Simulation summary

Crystal & Space group & Case & Functional & Remark & Result \\
\hline
Al-terminated RuAl(100) surface with one Al atom at 5.8 Å depth replaced by Ti & - & - & r²SCAN+rVV10 on rescaled rev-vdW-DF2 geometries & the same calculation in rev-vdW-DF2 missed its lab check on pure metals & substitution energy (Ti taken from solid Ti, Al returned to solid Al) -0.71 eV \\
the reaction Si3H8* + F* → SiH3SiH2SiH2* + HF* on Si-terminated C54-TiSi2(111) & - & - & rev-vdW-DF2 & this method missed its lab check & activation barrier from the separately adsorbed reactants 1.47 eV \\
Cu2O & Pn-3m & B on O's site & DFT-HSE06 & - & zero phonon line (electron capture at charge +1) 1.17 eV; relaxation energy (electron capture at charge +1) 0.36 eV; mean phonon energy (electron capture at charge +1) 53 meV; classical barrier to nonradiative capture (electron capture at charge +1) 0.47 eV; emission peak if radiative (electron capture at charge +1) 0.82 eV; emission width at 300 K (electron capture at charge +1) 0.37 eV \\
EtCp* + O* → cyclo[C(CHCH$_3$)CHCHCHCH]* + OH* on Ru(10-11) & - & - & RPBE//rev-vdW-DF2 & - & activation barrier from the separately adsorbed reactants 1.27 eV \\
gadolinium and scandium co-doped monoclinic Hf$_{0.5}$Zr$_{0.5}$O$_2$ (P21/c) on 3.12% and 3.12% of cation sites respectively, with 1.56% of O sites vacant for charge compensation & - & stress-free, one quasi-random Hf15Zr15GdScO63 cell & DFT-r2SCAN & not checked against measurements & energy relative to the polar Pca21 phase -48.6 meV per formula unit \\
bare Ir(111) & - & surface Ir atom (bonded to 9 Ir, and to C of the adsorbate; 0.1 Å above the adsorbate-free surface's top heavy atom) beside reacted ZnEt2 (split into C2H5Zn (on Ir) and C2H5 (on Ir)), coverage 0.98 per nm² & r²SCAN+rVV10 & other products may be lower & shortest bond length Ir-Ir 2.71 Å; longest bond length Ir-Ir 2.78 Å; bond length Ir-C (to the adsorbate) 2.13 Å \\
the reaction SiFI3* → SiI3* + F* on Si-terminated NbSi2(10-12) & - & - & harmonic transition-state theory on optB88-vdW//rev-vdW-DF2 & the same calculation in rev-vdW-DF2 missed its lab check on barriers; the path may rise further; only an estimate, as no saddle converged & log10 of the forward rate constant in s⁻¹ (200 °C) 9.3; log10 of the forward rate constant in s⁻¹ (300 °C) 9.9; log10 of the forward rate constant in s⁻¹ (400 °C) 10.3; log10 of the backward rate constant in s⁻¹ (300 °C, per site at unit coverages) 2.1; log10 of the reaction probability per collision from the gas (300 °C) -0.8 \\
bare (101) surface of anatase TiO$_2$ & - & surface Ti atom (bonded to 5 O, and to Cl of the adsorbate; 0.8 Å below the adsorbate-free surface's top heavy atom) beside the adsorbed product of the step MoO2Cl2 → MoO2Cl* + Cl*, coverage 0.86 per nm² & r²SCAN ΔSCF on r²SCAN+rVV10 geometries & its lab check passed, but had no case like this; the product may have lower forms; less sure for a transition metal in a compound & core-level Ti 2p3/2 binding-energy shift (relative to the substrate's own line) -0.19 eV; initial-state part of the Ti 2p3/2 shift (relative to the substrate's own line) -0.37 eV; final-state (screening) part of the Ti 2p3/2 shift (relative to the substrate's own line) 0.18 eV \\
Si$_{0.5}$Ge$_{0.5}$(100)-(2×1):H surface (one H per dimer atom) & - & reaction Si-H* + SiH2Cl2 → Si-SiH2Cl* + HCl (ligand exchange on a hydrogen-ended surface), 1.22 nm² cell & r²SCAN+rVV10 & not checked against measurements; one random arrangement of the alloy & activation barrier (from the adsorbed state) 1.85 eV; transition-state energy (relative to the separated reactants) 1.56 eV; reverse barrier (from the adsorbed products) 1.11 eV; overall barrier (largest rise from any state to a later one, desorption included) 1.85 eV \\
W & Im-3m, cubic & vacancy–silver defect pair (V$_{W}$–Ag$_{W}$), in the lowest form on its migration path & RPBE & the same calculation in PBEsol missed its lab check & relaxation volume -4.5 Å³ \\
amorphous 2:2:1 indium-gallium-zinc oxide & - & Ga atom (bonded to 4 O at 1.78 to 1.88 Å), defect-free, quenched sample 5 & LAK on r²SCAN geometries & such values missed their lab check; a learned potential made the glass & quadrupole coupling C_Q of ⁷¹Ga 25.2 MHz \\
alpha-Al$_2$O$_3$ & R-3c, rhombohedral & carbon substitutional on aluminum & DFT-r2SCAN & this charge state isn't settled & Bader charge of the C atom (defect charge +1) 2.35 e; Bader charge of the C atom (defect charge 0) 1.63 e; Bader charge of the C atom (defect charge -1) 1.06 e; Bader charge of the C atom (defect charge -2) 0.08 e; Bader charge of the C atom (defect charge -4) -1.13 e; Bader charge of the C atom (defect charge -5) -1.85 e \\
freestanding HfO$_2$ membrane with (100) faces and 8 cation layers, derived from the tetragonal P42/nmc polymorph & - & indexed on a 3.6 × 3.6 × 5.2 Å cell, with 4 H2O taken up on each face per 37 Å² cell & r²SCAN+rVV10 & not checked against measurements; it may have no barrier to the lower form; some molecules are loosely bound and turn easily; sensitive to the arrangement of H; only metastable & mean Bader charge of H2O bound to no cations (at the face with the higher vacuum level) 0.00 e \\
dissociation of adsorbed HBr into Br* and H* on Mo(110) at a Br precoverage of 6.2 nm⁻² & - & 1.12 nm² cell & harmonic transition-state theory on optB88-vdW//rev-vdW-DF2 & the same calculation in rev-vdW-DF2 missed its lab check on clean surfaces' barriers; the saddle is mainly another motion than the bond's breaking & log10 of the forward rate constant in s⁻¹ (200 °C) 12.9; log10 of the forward rate constant in s⁻¹ (300 °C) 13.0; log10 of the forward rate constant in s⁻¹ (400 °C) 13.1; log10 of the backward rate constant in s⁻¹ (300 °C, per site at unit coverages) -5.1 \\
the gas-phase dissociative electron attachment e⁻ + RhF2Cl → RhF2 + Cl⁻ & - & - & CCSD(T)//ωB97X-D3(BJ) & not checked against measurements & thermochemical threshold energy at 0 K -1.54 eV \\
silicon-doped GaAs (F-43m) with a dopant concentration of 6.9×10²⁰ atoms/cm³ (3.12% of the arsenic replaced) & - & periodic array of neutral dopants, at the undoped r2SCAN lattice, no spin-orbit coupling & LAK on r²SCAN geometries & the same calculation in HSE06 missed its lab check & rise of the absorption edge (undoped host with as many holes in rigid bands) 0.415 eV; optical effective mass (undoped host with as many holes in rigid bands) 0.426 m_e; unscreened plasma energy (undoped host with as many holes in rigid bands) 1.49 eV \\
removal of OH from gaseous ZrF$_2$(OH)$_2$ to leave ZrF$_2$(OH) & - & - & PBE0-D3(BJ)//ωB97X-D3(BJ) & not checked against measurements & bond dissociation energy at 0 K 5.33 eV \\
Pd(100) with H at the transition state for inward diffusion & - & 1.6 H atoms/nm², between its most stable site up to 2.15 Å deep and that 2.15 to 4.3 Å deep & rev-vdW-DF2 & - & height of H above the clean surface's top atoms -3.22 Å; distance from H to the nearest Pd 1.70 Å; Bader charge of H -0.02 e \\
sinoite (Si$_2$N$_2$O) & - & hydrogen–vacancy defect pair (H$_{i}$–V$_{O}$), in its lowest form at each charge & DFT-HSE06 & the supercell may bias an open shell's anisotropy; not checked against measurements & change in formation energy at a hydrostatic volume change of -1.5% (charge -2, Fermi level at the valence band top) 22 meV; change in formation energy at a hydrostatic volume change of +1.5% (charge -2, Fermi level at the valence band top) 0 meV; change in formation energy at -2% biaxial strain in the (001) plane (charge -2, Fermi level at the valence band top) -25 meV; change in formation energy at +2% biaxial strain in the (001) plane (charge -2, Fermi level at the valence band top) 23 meV; change in formation energy at -1% strain under uniaxial stress along [100] (charge -2, Fermi level at the valence band top) -36 meV; change in formation energy at +1% strain under uniaxial stress along [100] (charge -2, Fermi level at the valence band top) 21 meV \\
gas-phase reaction TiI(OMe)3 → TiI(OMe)2 + OMe & - & - & PBE0-D3(BJ) & not checked against measurements & bond dissociation enthalpy at 298 K 372.3 kJ/mol; reaction entropy at 298 K and 1 bar 177 J/(mol K) \\
isolated system of one neutral helium atom and one neutral nickel atom & - & lowest electronic state found, relative to the separate atoms & scalar-relativistic PBE0 & not checked against measurements & interaction energy (1.2 Å apart) 2.646 eV; interaction energy (1.3 Å apart) 1.667 eV; interaction energy (1.4 Å apart) 1.116 eV; interaction energy (1.5 Å apart) 0.809 eV; interaction energy (1.6 Å apart) 0.615 eV; interaction energy (1.8 Å apart) 0.365 eV \\
WSi$_2$ & I4/mmm, tetragonal & randomly located silicon vacancy defects (V_Si), 12.2 per 100 lattice sites, or 18% of the Si sites & LDA on PBEsol geometries & a cell changed shape, which a film might not allow & density of states at the Fermi level 0.46 states/(eV atom) \\
breaking of the In–O bond in the [In(OH)$_3$-OSi(OH)$_3$]⁻ cluster model of indium silicate by aqueous HF$_2$⁻ & - & 3 further explicit waters, etchant at 1 mol/L, a path on which the metal first binds the new group & ωB97M-V/SMD//B3LYP-D4 & this method missed its lab check; continuum solvation is poor at so high a charge; includes the metal's uptake of water; the metal may hold too few waters; forms with a further bridge, which can be much lower, were left out & Gibbs energy of the third intermediate relative to the separated reactants (with the bond whole and a new group other than water on the metal, 25 °C) -10.9 kJ/mol; Gibbs energy of the fourth transition state relative to the separated reactants (In-O breaks, 25 °C) -2.0 kJ/mol; Gibbs energy of the product complex relative to the separated reactants (25 °C) -21.4 kJ/mol \\
Al_In-H complex near the a-HfO$_2$/a-In$_2$O$_3$ interface & - & 3.0 Å into the amorphous In2O3 from interface 1 & DFT-HSE06 & one site in one model; this method missed its lab check & isotropic O-17 hyperfine coupling of the atom with the most spin (charge state +2) -66.4 MHz \\
α-cristobalite SiO2(101) with 4.9 single silanols per nm² & - & reaction O-Ta(NMe2)4* + H → O-Ta(NMe2)3* + HNMe2 (ligand's removal by a hydrogen atom; following O-H* + Ta(NMe2)5 → O-Ta(NMe2)4* + HNMe2; the grafted Ta is bonded to one O of the surface), 1.63 nm² cell & RPBE//r²SCAN+rVV10 & not checked against measurements & transition-state energy (relative to the separated reactants) -0.23 eV \\
aqueous-phase oxidation of GeH(SiH$_3$)(OH)-SiH$_3$ (a model cluster for SiGe) with H$_2$O$_2$ at the Ge-Si bond & - & 3 further explicit waters, etchant at 1 mol/L, multistep oxidation & r²SCAN-D4/SMD//B3LYP-D4 & this method missed its lab check; the change with temperature is unreliable; ωB97M-V's barriers for Ge and SiGe are far above those from measured etch rates & log10 of the Eyring rate per bond in s⁻¹ (80 °C, 1 mol/L of etchant) 1.1 \\
elementary step CH$_3$NCH* → CH$_3$* + HCN* on Ti$_5$Si$_3$(0001) with mixed Si/Ti termination & - & - & r²SCAN+rVV10//rev-vdW-DF2 & the same calculation in rev-vdW-DF2 missed its lab check; run without spin, with rev-vdW-DF2's change with spin added; the program warned about an electronic state & activation barrier from the adsorbed reactant 1.22 eV \\
isolated system of one neutral tin atom and one neutral lanthanum atom & - & lowest electronic state found, classical scattering by the repulsive part of the potential, Sn striking La at rest, by laboratory energy & scalar-relativistic r²SCAN & not checked against measurements & nuclear stopping cross section (at 185 eV) 558 eV Å²; nuclear stopping cross section (at 556 eV) 1040 eV Å²; nuclear stopping cross section (at 1855 eV) 1940 eV Å²; nuclear stopping cross section (at 5564 eV) 3120 eV Å² \\
NiAl & Pm-3m, cubic & 0.2 at.% excess Al & PBEsol + transition-state theory with r²SCAN vibrations & the same calculation in r2SCAN missed its lab check on diffusion in compounds; a lower path may exist & Arrhenius activation energy at 300 °C of the net-transport (not tracer) diffusivity of Al 3.31 eV; log10 of the net-transport (not tracer) diffusivity of Al in cm²/s at 100 °C -45.8; log10 of the net-transport (not tracer) diffusivity of Al in cm²/s at 300 °C -30.7; log10 of the net-transport (not tracer) diffusivity of Al in cm²/s at 400 °C -26.3 \\
reaction 3 Ir(Me-amd)(CO)2(g) + 10 SiH3Cl(g) → Ir3Si5(s) + 3 CH3CHNCH3(g) + 5 SiCl2(g) + 3 HCN(g) + 6 CO(g) + 33/2 H2(g) & - & Me-amd: N,N'-dimethylacetamidinate & r²SCAN+rVV10//rev-vdW-DF2 & this method missed its lab check, putting depositions too far uphill & electronic reaction energy 12.06 eV; reaction free energy with each gas at 1 bar (200 °C) -2.11 eV; reaction free energy with each gas at 1 bar (300 °C) -4.68 eV; reaction free energy with each gas at 1 bar (400 °C) -7.26 eV \\
gaseous MoO2FCl⁺ & - & doublet, cation of: chlorofluorodioxomolybdenum & ωB97X-D3(BJ) & - & zero-point energy 0.255 eV; lowest harmonic wavenumber 163 cm-1; highest harmonic wavenumber 1067 cm-1 \\
amorphous 4:2:3 indium-gallium-zinc oxide & - & O atom (neighbours Ga at 1.84 Å (which has 4 O), Ga at 1.84 Å (4 O), Zn at 1.99 Å (4 O)), defect-free, quenched sample 3 & DFT-r2SCAN & not checked against measurements; a learned potential made the glass & initial-state O 1s binding-energy shift (relative to its element's mean in the defect-free film) 0.44 eV \\